Computed values

With PBEsol on r²SCAN geometries, we obtain for a struck S lattice atom in MoS2 (2H polytype, bonded to 3 Mo, 150-atom cell at 0 K, r2SCAN+rVV10 lattice, recoil about 3° off [0001] and 47° from a bonded neighbour, impact parameter 0.2 Å to the S atom 3.1 Å ahead, single trajectory at 32.6 eV recoil energy) (remark: not checked against measurements) a maximum potential energy along the trajectory relative to the perfect crystal of 23.04 eV.
With RPBE on r²SCAN geometries, we obtain for a recoiling N atom in Si2N2O (sinoite structure, axes c < b < a, bonded to 3 Si, 200-atom cell at 0 K, kicked about 3° off [-100], 76° from pointing at a bonded neighbour, on a line that passes 0.2 Å from the N atom 3.9 Å ahead, one trajectory after a recoil of 18.8 eV) (remark: not checked against measurements) a maximum potential energy along the trajectory relative to the perfect crystal of 15.06 eV.
Calculations on a struck Al lattice atom in AlAs (space group F-43m) (PKA bonded to 4 As, 144-atom supercell, T = 0 K, recoil about 3° off [-1-1-1] and 68° from the direction to a bonded neighbor, impact parameter 2.1 Å with the As atom 4.2 Å ahead, single trajectory at a PKA energy of 9.09 eV) with PBEsol on r²SCAN geometries (remark: not checked against measurements) yield a maximum potential energy along the trajectory relative to the perfect crystal of 6.70 eV.
With HSE06 on r²SCAN geometries, we obtain for a recoiling W atom in WS2 (2H polytype, bonded to 6 S, 150-atom cell at 0 K, at r2SCAN+rVV10's lattice, kicked about 3° off the line of one of its bonds, away from that neighbour, 42° from pointing at a bonded neighbour, 47° from the c axis, on a line that passes 1.3 Å from the S atom 3.8 Å ahead, one trajectory after a recoil of 20.6 eV) (remark: not checked against measurements) a maximum potential energy along the trajectory relative to the perfect crystal of 16.48 eV.